DFT results

## MnCdCl4, nanosheet
PBE+U results
electron effective mass: 0.47 electron masses

## Al2ScBiO6 [No. 121], at 4 GPa
DFT (PBEsol) results
electron effective mass: 0.30 electron masses

## ordered Sn0.25Ge0.5Si0.25O2 [No. 44], at 4 GPa
DFT-LDA results
electron effective mass: 0.29 electron masses

## ordered Zn0.5Cd0.5Sn2O3 [No. 8], +0.75% biaxial strain in the (010) plane
DFT (PBE) results
electron effective mass: 0.80 electron masses

## ordered Sn0.5Ge0.5O2 [No. 31], +4.5% uniaxial strain along [100]
DFT-LDA results
electron effective mass: 0.16 electron masses

## Y2Si2O7 [No. 11], +2% uniaxial strain along [100], other dimensions held
DFT (PBE) results
electron effective mass: 0.48 electron masses

## CdK2F2Br2 [No. 123]
r2SCAN+rVV10 results
electron effective mass: 0.43 electron masses

## beta-Mg2P2O7
DFT (PBEsol) results
electron effective mass: 0.46 electron masses

## ordered GaTe0.25Se0.25S0.5 [No. 6]
DFT-LDA results
electron effective mass: 0.35 electron masses

## Al2Ga2P3As [Pm], +1.6% uniaxial strain along [100]
DFT-LDA results
electron effective mass: 0.25 electron masses

## CaPbSn2O6 [P4mm]
DFT (PBE) results
electron effective mass: 0.25 electron masses

## ordered PbZr0.5Ti0.5O3 [No. 25], +1.6% biaxial strain in the (001) plane, other dimensions held
DFT (PBEsol) results
remark: doubtful
electron effective mass: 1.05 electron masses